cubic CdO₂ (space group No. 205) by PBEsol => low-frequency dielectric constant 10
triclinic Hg₃CdMgO₅ (space group No. 1) by r2SCAN => CBM effective mass 0.35 m_e
hexagonal TiSiO₄ (space group No. 186) by optPBE-vdW => volume 21 Å³/atom
orthorhombic Al₂Ga₄Sb₅As (space group No. 21) by PET-MAD-S 1.6 (machine-learned potential) => frequency of the highest optical mode at Γ in the computed cell 267.1 cm⁻¹